First-principles data

According to PBEsol, CsHg2AlTe4 (space group I222) has a frequency of the lowest Γ-point optical mode (negative values denote imaginary frequencies) of 13.53 cm-1.
At the PBEsol level, Ta4RhSn (space group I422) shows a frequency of the lowest Γ-point optical mode (negative values denote imaginary frequencies) of 41.16 cm-1.